{"formula": "(112)-oriented Cs8 I6 Pd1 surface", "sg": "I4/mmm", "xc": "r²SCAN+rVV10", "E_surf [J m⁻²]": 0.2}
{"formula": "Os3 Si2 Ti1", "sg": "P-3m1", "xc": "r2SCAN meta-GGA", "total magnetic moment per atom [μ_B/atom]": 0.0}
{"formula": "N4 Si3", "sg": "C2/m", "xc": "DFT (PBEsol)", "calculated E_g [eV]": 3.2, "lab value": "N4 Si3 (amorphous): band gap 5.0 eV (approximate value)"}
{"formula": "In2 Te1", "sg": "P-3m1", "xc": "r²SCAN+rVV10", "elastic shear modulus [GPa]": 18, "modulus of elasticity in tension [GPa]": 45}